First-principles data

## C5 Nb1 Zr4 in I4/mmm, tetragonal
r2SCAN results
imaginary dielectric function ε$_{2}$ (interband only) at 3 eV: 12
imaginary dielectric function ε$_{2}$ (interband only) at 5 eV: 10

## Sr2HfZrAs4 in P2/m
r2SCAN results
volume-specific absorption cross-section σ$_{abs}$/V of a small sphere in H₂O (400–700 nm): 16 μm²/μm³
volume-specific absorption cross-section σ$_{abs}$/V of a small sphere in H₂O (700–1350 nm): 4.2 μm²/μm³

## Au3 Cu1 Ti4 in P4mm, tetragonal
r2SCAN results
average partial charge on titanium by Bader partitioning: 0.95 e
average partial charge on copper by Bader partitioning: -0.46 e
average partial charge on gold by Bader partitioning: -1.11 e

## CoZnGa4 in Ibam
r2SCAN results
plasma frequency: 3.61 eV
RMS Fermi velocity: 6.10 ×10⁵ m/s
figure of merit ρ$_{0λ}$: 24.4 ×10⁻¹⁶ Ω m²
lowest plasma frequency ω$_{p}$: 3.22 eV
ħω_p (max): 3.94 eV
electrical resistivity times electron mean free path (ρ·λ) for transport along the best axis: 19.8 ×10⁻¹⁶ Ω m²

## Al5 Sc4 Y1 in P4/mmm, tetragonal
r2SCAN results
V/N: 20.0 Å³/atom

## Ba1 Rh2 Sn2 in Fddd, orthorhombic
r2SCAN results
imaginary dielectric function ε$_{2}$ (interband only) at 0.5 eV: 55
imaginary dielectric function ε$_{2}$ (interband only) at 0.75 eV: 33
imaginary dielectric function ε$_{2}$ (interband only) at 1 eV: 20
imaginary dielectric function ε$_{2}$ (interband only) at 1.25 eV: 15
imaginary dielectric function ε$_{2}$ (interband only) at 1.5 eV: 15
imaginary dielectric function ε$_{2}$ (interband only) at 2 eV: 10

## I2 Mo1 O1 in C2/m, monoclinic
HSE06 results
largest magnitude of the magnetisation integrated over one Mo-centred atomic sphere: 1.03 μB
largest magnitude of the magnetisation integrated over one O-centred atomic sphere: 0.10 μB

## Fe3 Ni2 Pt4 in C2/m, monoclinic
r2SCAN results
elastic constant C$_{11}$: 308 GPa
elastic constant C$_{12}$: 179 GPa
elastic constant C$_{13}$: 150 GPa
elastic constant C$_{22}$: 291 GPa
elastic constant C$_{23}$: 185 GPa
elastic constant C$_{33}$: 339 GPa